Computed values

cubic HfN(100)/hexagonal BeO(11-20) / r2SCAN+rVV10 / shortest nearest-neighbour distance across the interface 1.85 angstrom / interface dipole barrier -0.94 eV
Cmcm Nb2B3(010) on Pmc21 AlGaN2(010) [wurtzite (10-10)] / r2SCAN+rVV10 / shortest nearest-neighbour distance across the interface 2.44 angstrom / interface dipole barrier 0.19 eV
Pm-3m LuMg(111) on P-3m1 Sc2C(0001) / r2SCAN+rVV10 / shortest nearest-neighbour distance across the interface 3.11 angstrom / work function difference (LuMg minus Sc2C) -0.43 eV
bcc Cs(110)/cubic LaAlO3(110) / r2SCAN+rVV10 / shortest nearest-neighbour distance across the interface 2.85 angstrom / interface dipole barrier -0.65 eV
tetragonal TiAl3(112)/rhombohedral RhF3(01-12) / r2SCAN+rVV10 / shortest nearest-neighbour distance across the interface 1.84 angstrom / interface dipole barrier -3.29 eV
C2/c Pd5B2(100) on P-4m2 Ga2AsP(100) [zincblende (110)] / r2SCAN+rVV10 / shortest nearest-neighbour distance across the interface 2.32 angstrom / interface dipole barrier -0.35 eV
Pnma NiGe(011) on Cmc21 Si2N2O(110) / r2SCAN+rVV10 / shortest nearest-neighbour distance across the interface 1.88 angstrom / interface dipole barrier -0.39 eV
C15 HfMo2(100)/cubic MnS(100) / r2SCAN+rVV10 / shortest nearest-neighbour distance across the interface 2.50 angstrom / interface dipole barrier -0.22 eV
Fm-3m PtSn2(110) on Pnma NdRhO3(100) / r2SCAN+rVV10 / shortest nearest-neighbour distance across the interface 2.05 angstrom / interface dipole barrier -0.17 eV
tetragonal TiAlN2(001) [rock salt (100)]/orthorhombic GdAlO3(100) / r2SCAN+rVV10 / shortest nearest-neighbour distance across the interface 1.80 angstrom / interface dipole barrier -0.22 eV
monoclinic NbSb2(20-1)/monoclinic Ta2O5(100) / r2SCAN+rVV10 / shortest nearest-neighbour distance across the interface 2.18 angstrom / interface dipole barrier -0.29 eV
cubic CoSi(111)/trigonal CaO2H2(0001) / r2SCAN+rVV10 / shortest nearest-neighbour distance across the interface 2.07 angstrom / interface dipole barrier 4.23 eV
I4/mmm ZrH2(101) on Ia-3 Dy2O3(110) / r2SCAN+rVV10 / shortest nearest-neighbour distance across the interface 2.11 angstrom / interface dipole barrier 1.90 eV
cubic NiAl(110)/cubic PbS(100) / r2SCAN+rVV10 / shortest nearest-neighbour distance across the interface 2.45 angstrom / interface dipole barrier 0.83 eV
tetragonal Sr2Nb5O9(001)/monoclinic Ga2O3(100) / r2SCAN+rVV10 / shortest nearest-neighbour distance across the interface 2.12 angstrom / interface dipole barrier -1.04 eV
Fm-3m Cu(100) on P-1 HfZrO4(001) [baddeleyite (001)] / r2SCAN+rVV10 / shortest nearest-neighbour distance across the interface 2.02 angstrom / interface dipole barrier 0.29 eV
I4/mmm WSi2(101) on P-3m1 BaMg2Sb2(0001) / r2SCAN+rVV10 / shortest nearest-neighbour distance across the interface 2.79 angstrom / interface dipole barrier 1.84 eV
F-43m CdTe(111)B on P3121 GaPO4(0001) / r2SCAN+rVV10 / shortest nearest-neighbour distance across the interface 2.19 angstrom
I4/mcm TiSb2(112) on P63/mmc BaNiO3(10-10) / r2SCAN+rVV10 / shortest nearest-neighbour distance across the interface 1.79 angstrom / interface dipole barrier 1.38 eV
bcc Na(100)/cubic ScN(100) / r2SCAN+rVV10 / shortest nearest-neighbour distance across the interface 2.49 angstrom / interface dipole barrier -0.43 eV
cubic HfW2(100)/cubic MgS(100) / r2SCAN+rVV10 / shortest nearest-neighbour distance across the interface 2.57 angstrom / interface dipole barrier 1.08 eV
cubic V3Sn(100)/anti-Ruddlesden–Popper Ca4Bi2O(001) / r2SCAN+rVV10 / shortest nearest-neighbour distance across the interface 2.74 angstrom / interface dipole barrier -0.36 eV
C2/m NbSb2(001) on I4/mmm Sr3Ti2O7(001) / r2SCAN+rVV10 / shortest nearest-neighbour distance across the interface 1.91 angstrom / interface dipole barrier 2.68 eV
cubic Fe(111)/InSe(0001) (P63/mmc) / r2SCAN+rVV10 / shortest nearest-neighbour distance across the interface 2.47 angstrom / interface dipole barrier -0.84 eV